We ran SevenNet-l3i5 (machine-learned potential) on intermetallic CuNi4In (P-6m2) and found that its bulk modulus B is 151 GPa.
When Ta5VIrSb (Pmm2) is calculated with r²SCAN, the cell volume per atom is 17.2 Å³/atom.
When MoNb3Se2Te6 (P3m1) (-0.5% uniaxial strain along [1-100]) is calculated with r2SCAN+rVV10, the cell volume per atom is 25.5 Å³/atom.
When Cl4Sb4Se3Te (P3m1) (-2.4% biaxial strain in the (0001) plane) is calculated with HSE06+D3, the calculated direct gap Eg,dir is 1.722 eV, the direction-averaged hole mass mh (harmonic mean) is 0.995 m_e, the strain energy per atom is 5.568 meV per atom and the average in-plane stress (tensile positive) is -1.258 GPa.